When Si incorporated on the N sublattice in In5N2As3 (Cm, no. 8) (substitution level 1/6) is calculated with HSE06 hybrid DFT, the DOS within ~0.4 eV of E_F is 0.165 states/eV per atom.
When Fe2Te3Se (Pm, no. 6) is calculated with DFT (PBEsol), the DOS within ~0.4 eV of E_F is 0.304 states/eV per atom.
We ran MN15-L on a neutral Rh-on-Al antisite (site 8 of 8) in Al8Rh2Ir (P1, no. 1) (33-atom simulation cell) and found that its DOS within ~0.4 eV of E_F is 0.333 states/eV per atom.
We ran r2SCAN meta-GGA on I substituting for Cl in Rb2NbCl6 (Fm-3m) (1 in 24) and found that its DOS within ~0.4 eV of E_F is 0.806 states/eV per atom.
We ran r2SCAN meta-GGA on Ir incorporated on the Co sublattice (13-fold site) in Co2Ti3 (P4/mmm, no. 123) (substitution level 1/16) and found that its DOS within ~0.4 eV of E_F is 0.786 states/eV per atom, its spin polarization near the Fermi level is 34.31 % and its largest on-site spin moment is 1.403 Bohr magnetons.
When Al4AuNiSr2 (Pm, no. 6) is calculated with MS1, the DOS within ~0.4 eV of E_F is 0.443 states/eV per atom.
We ran r²SCAN+SOC on Tl2Pd (I4/mcm, no. 140) and found that its DOS within ~0.4 eV of E_F is 0.406 states/eV per atom.
When a neutral Si-on-Ge antisite (4-fold site) in GeSiC3 (Cm, no. 8) (30-atom simulation cell) is calculated with r2SCAN meta-GGA, the DOS within ~0.4 eV of E_F is 0.111 states/eV per atom.
We ran r²SCAN+SOC on Cu3Pt2 (C2/m, no. 12) and found that its DOS within ~0.4 eV of E_F is 0.565 states/eV per atom.
We ran DFT (PBEsol) on Er incorporated on the Pt sublattice in Cu3Au-type Cu3Pt (substitution level 1/8) (remark: doubtful) and found that its DOS within ~0.4 eV of E_F is 0.562 states/eV per atom and its spin polarization near the Fermi level is -31.38 %.
When Sc incorporated on the Sn sublattice in Bi2SnZn (I-42d, no. 122) (substitution level 1/8) is calculated with r2SCAN meta-GGA, the DOS within ~0.4 eV of E_F is 0.212 states/eV per atom.
When UAsTe (P4/nmm) is calculated with r2SCAN meta-GGA, the DOS within ~0.4 eV of E_F is 1.012 states/eV per atom, the spin polarization near the Fermi level is 82.19 % and the largest on-site spin moment is 2.423 Bohr magnetons. As measured, UAsTe (UGeTe type, I4/mmm) has an ordered moment of 1.6 μB (for U).